CdZn2Te3 (Cc, no. 9) was studied in r²SCAN+rVV10, where its shear elastic modulus equals 20 GPa and its Young's modulus equals 54 GPa.